Calculated properties

Compound & Symmetry & System & Functional & Remark & Result \\
\hline
Be$_{4}$B & P4/nmm & (100) facet, t$_{film}$ = 6.7 Å & DFT (PBEsol) & - & DOS within ~0.2 eV of E$_{F}$ 0.185 states/eV per atom \\
CsClF$_{2}$ & Pnnm & neutral F-site vacancy (V$_{F}$), 32-atom host supercell & HSE06 hybrid DFT & doubtful & calculated largest energy gap near the Fermi level 3.353 eV \\
HfRhSi & - & (100) film, ~13 Å thick & r2SCAN meta-GGA & - & DOS within ~0.2 eV of E$_{F}$ 0.545 states/eV per atom \\
InTeS & Cmcm & P substituting for Te (P$_{Te}$), substitution level 1/12 & DFT (PBEsol) & - & DOS within ~0.4 eV of E$_{F}$ 0.192 states/eV per atom \\